{"compound": "Pd1 Ta1 Te2", "space_group": "P2₁/c", "system": "atomically thin sheet, 2 layers", "method": "r²SCAN+D3(BJ)", "vacuum work function [eV]": 4.47}
{"compound": "ScTiIr", "space_group": "P-62m", "system": "(10-10) surface, 9.4 Å film", "method": "vdW-DF3-opt1", "vacuum work function [eV]": 3.60}
{"compound": "Ni1 O2 Pt1", "system": "(112̄0)-oriented slab, about 7 Å thick (on the ordered crystal's own axes)", "method": "r2SCAN", "remark": "not the ground state", "vacuum work function [eV]": 4.72}
{"compound": "Au5 In1 Pd6", "space_group": "Immm", "system": "(001) face, 6.2 Å film", "method": "r2SCAN", "remark": "doubtful: the k-mesh, or the interpolation on it, may be too coarse", "vacuum work function [eV]": 5.11}
{"compound": "Ca2 Cu1 Mg2", "space_group": "R3̄m", "system": "(112̄0) face, 5.2 Å film", "method": "PBEsol", "vacuum work function [eV]": 3.07}
{"compound": "Fe2Al", "space_group": "P-3m1", "system": "(0001) surface, 10.2 Å film", "method": "HSE06", "remark": "doubtful", "vacuum work function [eV]": 3.92}
{"compound": "Pt3Ag5", "space_group": "P4/mmm", "system": "(110) surface, 7.9 Å film", "method": "BLYP", "vacuum work function [eV]": 4.21}
{"compound": "YPd2Zn4", "space_group": "P42/mnm", "system": "(100) surface, 7.3 Å film", "method": "r²SCAN+D3(BJ)-ATM", "vacuum work function [eV]": 4.08}
{"compound": "NiBiTe", "space_group": "Pmn21", "system": "(110) surface, 12.7 Å film", "method": "r2SCAN", "vacuum work function [eV]": 4.50}
{"compound": "Co2 Pd1 Si2", "space_group": "P4/mbm", "system": "(100) face, 6.6 Å film", "method": "PBEsol", "vacuum work function [eV]": 4.89}
{"compound": "Pd4 Si2 Sr1", "space_group": "P4₂/mnm", "system": "(001) face, 9.4 Å film", "method": "PBEsol", "vacuum work function [eV]": 3.83}
{"compound": "Ni4 Ti1", "space_group": "I4/m", "system": "(110) face, 15.9 Å film", "method": "MS1", "vacuum work function [eV]": 4.30}
{"compound": "Cu2 Hf1", "space_group": "P6/mmm", "system": "(112̄0) face, 6.3 Å film", "method": "optB88-vdW", "vacuum work function [eV]": 4.60}
{"compound": "V4GeSiN2", "space_group": "P-6m2", "system": "(11-20) surface, 7.3 Å film", "method": "vdW-DF3-opt2", "vacuum work function [eV]": 4.43}
{"compound": "Au2 In1", "system": "(101)-oriented slab, about 9 Å thick, with Cu for the outermost In", "method": "HSE06", "remark": "doubtful: this k-mesh is coarse for a metal", "vacuum work function [eV]": 4.95}
{"compound": "La2 Sb1 Se1", "space_group": "R3̄m", "system": "(112̄0) face, 6.6 Å film", "method": "r2SCAN", "vacuum work function [eV]": 3.09}
{"compound": "Au2 In1 Sb1", "space_group": "R3̄m", "system": "(112̄0) face, 8.3 Å film", "method": "HSE06", "vacuum work function [eV]": 4.55}
{"compound": "Mo1 Ta3", "system": "(001)-oriented slab, about 11 Å thick ({332} on the underlying cubic axes)", "method": "LDA", "vacuum work function [eV]": 4.21}
{"compound": "Co2 Ga2 Y1", "space_group": "I4/mmm", "system": "(100) face, 8.0 Å film", "method": "r2SCAN", "vacuum work function [eV]": 4.26}
{"compound": "FeCoPt", "space_group": "I4mm", "system": "(110) surface, 7.6 Å film", "method": "HSE06", "vacuum work function [eV]": 4.62}
{"compound": "Pt1 Rh1 Ti1 Zn1", "space_group": "I4̄m2", "system": "(100) face, 4.0 Å film", "method": "vdW-DF2", "vacuum work function [eV]": 4.99}
{"compound": "As2 Ba1 Hf1", "space_group": "P6₃/mmc", "system": "(112̄0) face, 6.0 Å film", "method": "HSE06", "vacuum work function [eV]": 3.32}
{"compound": "Cu1 Ir1 Ti4", "system": "(110)-oriented slab, about 8 Å thick, with Li for the outermost Cu", "method": "r2SCAN", "remark": "doubtful", "vacuum work function [eV]": 3.64}
{"compound": "La2 Rh1", "space_group": "R3̄m", "system": "(112̄0) face, 4.2 Å film", "method": "PBEsol", "vacuum work function [eV]": 2.90}